Computed values

DSH gives InGaMo2O8 (No. 164) a calculated energy gap of 5.17 eV.